{"compound": "CuAu-type CuInS2", "system": "+1% uniaxial strain along [110]", "method": "r2SCAN", "calculated band gap [eV]": 0.3, "experiment": "unstrained CuInS2 (chalcopyrite, I-42d): band gap = 1.5 eV (298 K)"}
{"compound": "platinum lead germanide (Pt10PbGe)", "space_group": "Pmmm, orthorhombic", "method": "HSE06", "calculated band gap [eV]": 0.0}